Q: What does GGA-PBE give for a N_O center in HfO2 (P42/nmc) (1 out of 16) (remark: doubtful: it includes the strain energy of another functional's geometry)?
A: The substitution energy E_sub is 5.38 eV.

Task: estimate the DFT-LDA result for the Al2GaCaAs(11-20) surface (P3m1) (6.3 Å slab).
Answer: workfunction 4.17 eV

Task: estimate the GGA-PBE result for a Br_Se center (site 1 of 2) in ordered K0.5Na0.5LiSe (P4mm) (1 out of 8).
Answer: lattice parameter a 4.363 Å, unit-cell edge length c 7.696 Å, average nearest-neighbor distance at the 4-coordinate dopant site 2.730 Å and relative variation of the volume per atom 6.209 %

Task: estimate the r2SCAN meta-GGA result for the pyrite-type AuSb2(001) surface (13.6 Å slab) (remark: doubtful: it includes the strain energy of another functional's geometry).
Answer: E_surf 0.40 J/m^2

Task: estimate the r2SCAN meta-GGA result for a N_O center (site 2 of 2) in Al3ScO6 (R3) (doped with 8.33% nitrogen).
Answer: lattice parameter a 4.921 Å, unit-cell edge length c 13.30 Å, average nearest-neighbor distance at the 4-coordinate dopant site 2.003 Å and relative variation of the volume per atom 1.359 %

Task: estimate the GGA-PBE result for a Vac_Au^{×} center in cubic Laves phase PbAu2 (24-site supercell, μ_Pb at the Pb-rich limit) (remark: doubtful: it includes the strain energy of another functional's geometry).
Answer: defect formation energy 0.38 eV

Task: estimate the PW91 result for the (100) surface of rutile VO2 (P42/mnm) (11.3 Å film).
Answer: DOS within ~0.2 eV of E_F 0.419 states/eV per atom, near-E_F spin polarization 98.53 % and largest local spin magnetic moment μ_spin 1.267 μ_B

Task: estimate the RPBE result for a neutral Cu interstitial in GaAlNP (P3m1) (36-atom cell).
Answer: calculated energy gap between occupied and unoccupied states 0.000 eV

Task: estimate the r2SCAN+D3(BJ) result for Sn2ZrS6 (C2/m).
Answer: lattice parameter a 13.37 Å, unit-cell edge length b 3.657 Å, unit-cell edge length c 8.790 Å, ρ 4.167 g/cm³, average nearest-neighbor distance ⟨d_NN⟩ 2.559 Å and cell angle beta (conventional cell) 105.0 degrees

Task: estimate the HSE03 result for a sheet of Sb2STe2 (R3m) (1 layer).
Answer: calculated smallest valence-to-conduction band gap at the same k-point 1.090 eV

Q: What does rVV10 give for an isolated sheet of ordered Sn0.5Ge0.5Bi2Te4 (C2/m) (thickness 1 layer)?
A: The average nearest-neighbor distance ⟨d_NN⟩ is 3.098 Å, the thickness between the outermost atoms is 11.35 Å, the lattice parameter a is 4.441 Å and the unit-cell edge length b is 7.705 Å.

Task: estimate the r2SCAN meta-GGA result for the gamma-CuTi-type AgTi(110) surface (8.1 Å slab).
Answer: workfunction 3.97 eV